r2SCAN-D4//ωB97X-D3(BJ) predicts that the fragmentation of an isolated Si2H5(NiPr2) molecule into NiPr2⁻ and Si2H5 upon electron attachment (parent molecule: (diisopropylamino)disilane) (remark: not checked against measurements) has a thermochemical threshold energy at 0 K of 2.60 eV. B2GP-PLYP-D3(BJ)//ωB97X-D3(BJ) gives e + RuCl(CO) → CO + RuCl+ + 2e (dissociative ionization, gas phase) (remark: not checked against measurements; a ground state's spin is unsure) a thermochemical threshold energy at 0 K of 10.13 eV. PBE0-D3(BJ)//ωB97X-D3(BJ) predicts that the gas-phase dissociative electron attachment e⁻ + SiMe2(SMe) → SiMe(SMe)⁻ + CH3 (remark: not checked against measurements) has a thermochemical threshold energy at 0 K of 1.72 eV. CCSD(T)//ωB97X-D3(BJ) gives the gas-phase EI fragmentation pathway AsBr2 + e⁻ → AsBr + Br⁺ + 2e⁻ (remark: not checked against measurements) a thermochemical threshold energy at 0 K of 14.16 eV. ωB97M-V//ωB97X-D3(BJ) predicts that the gas-phase EI fragmentation pathway MoOCl + e⁻ → MoCl + O⁺ + 2e⁻ (remark: not checked against measurements) has a thermochemical threshold energy at 0 K of 19.84 eV. PBE0-D3(BJ)//ωB97X-D3(BJ) gives the gas-phase dissociative ionization e⁻ + As(NH2) → As + NH2⁺ + 2 e⁻ (remark: not checked against measurements; a ground state's spin is unsure) a thermochemical threshold energy at 0 K of 13.73 eV. ωB97M-V//ωB97X-D3(BJ) predicts that the gas-phase ion-pair formation e⁻ + nPrSH → C2H5⁺ + CH2SH⁻ + e⁻ (parent molecule: 1-propanethiol) (remark: not checked against measurements) has a thermochemical threshold energy at 0 K of 10.93 eV. r2SCAN-D4//ωB97X-D3(BJ) gives the gas-phase dissociative electron attachment e⁻ + IrCp(CO)(CNMe) → IrCp(CO)⁻ + CNMe (CNMe: methyl isocyanide) (remark: not checked against measurements) a thermochemical threshold energy at 0 K of 1.48 eV. PBE0-D3(BJ)//ωB97X-D3(BJ) gives the dissociative attachment of a free electron to WO2(NH2) (gas phase, products WO(NH2)⁻ and O) (remark: not checked against measurements; a ground state's spin is unsure) a thermochemical threshold energy at 0 K of 6.23 eV. CCSD(T)//ωB97X-D3(BJ) predicts that the dissociative attachment of a free electron to Si(GeH3)Cl3 (gas phase, products Si(GeH3)Cl2⁻ and Cl) (remark: not checked against measurements) has a thermochemical threshold energy at 0 K of 2.03 eV. B2GP-PLYP-D3(BJ)//ωB97X-D3(BJ) predicts that the gas-phase ion-pair formation e⁻ + SiCl3(NEt2) → SiCl3⁻ + NEt2⁺ (rearranged) + e⁻ (remark: not checked against measurements) has a thermochemical threshold energy at 0 K of 6.39 eV. r2SCAN-D4//ωB97X-D3(BJ) predicts that the gas-phase dissociative electron attachment e⁻ + MoCp(allyl)(CO)2 → MoCp(CO)2⁻ + allyl (remark: not checked against measurements) has a thermochemical threshold energy at 0 K of 1.56 eV. r2SCAN-D4//ωB97X-D3(BJ) predicts that the fragmentation of an isolated AlCl(NH2) molecule into AlCl⁻ and NH2 upon electron attachment (remark: not checked against measurements) has a thermochemical threshold energy at 0 K of 2.33 eV. r2SCAN-D4//ωB97X-D3(BJ) gives the gas-phase dissociative electron attachment e⁻ + Zn(CH2tBu)Cl → ZnCl⁻ + CH2tBu (remark: not checked against measurements) a thermochemical threshold energy at 0 K of 0.86 eV. B2GP-PLYP-D3(BJ)//ωB97X-D3(BJ) predicts that the gas-phase dissociative electron attachment e⁻ + BCl2(dmae) → BCl(dmae)⁻ (as loosely held pieces) + Cl (dmae: 2-dimethylaminoethoxo) (remark: not checked against measurements) has a thermochemical threshold energy at 0 K of 4.40 eV. ωB97M-V//ωB97X-D3(BJ) gives formation of rearranged O2CH⁺ from Pd(O2CH) by electron impact in the gas phase (other products: Pd + 2e⁻) (remark: not checked against measurements) a thermochemical threshold energy at 0 K of 10.33 eV. B2GP-PLYP-D3(BJ)//ωB97X-D3(BJ) gives the gas-phase dissociative electron attachment e⁻ + InCl2(dmae) → InCl2⁻ + dmae (dmae: 2-dimethylaminoethoxo) (remark: not checked against measurements) a thermochemical threshold energy at 0 K of 0.83 eV. CCSD(T)//ωB97X-D3(BJ) gives the gas-phase dissociative ionization e⁻ + VO(OH)3 → V(OH)3⁺ + O + 2 e⁻ (remark: not checked against measurements; some of this molecule's thresholds have a large triples correction) a thermochemical threshold energy at 0 K of 14.01 eV. r2SCAN-D4//ωB97X-D3(BJ) predicts that the gas-phase dissociative electron attachment e⁻ + SbH2Et → SbH2⁻ + C2H5 (remark: not checked against measurements) has a thermochemical threshold energy at 0 K of 0.75 eV. B2GP-PLYP-D3(BJ)//ωB97X-D3(BJ) gives the gas-phase dissociative ionization e⁻ + BeMe → Be⁺ + CH3 + 2 e⁻ (remark: not checked against measurements) a thermochemical threshold energy at 0 K of 11.20 eV. B2GP-PLYP-D3(BJ)//ωB97X-D3(BJ) predicts that the dissociative attachment of a free electron to SiClBrI2 (gas phase, products SiBrI2⁻ and Cl) (remark: not checked against measurements) has a thermochemical threshold energy at 0 K of 1.15 eV. CCSD(T)//ωB97X-D3(BJ) predicts that the gas-phase dissociative ionization e⁻ + LiBr → Li + Br⁺ + 2 e⁻ (remark: not checked against measurements) has a thermochemical threshold energy at 0 K of 15.87 eV. B2GP-PLYP-D3(BJ)//ωB97X-D3(BJ) predicts that the gas-phase dissociative electron attachment e⁻ + GaMe2(OMe) → GaMe2⁻ + OCH3 (remark: not checked against measurements) has a thermochemical threshold energy at 0 K of 3.19 eV. r2SCAN-D4//ωB97X-D3(BJ) predicts that the dissociative attachment of a free electron to MoH2F2 (gas phase, products MoH2F⁻ and F) (remark: not checked against measurements; a ground state's spin is unsure) has a thermochemical threshold energy at 0 K of 4.08 eV.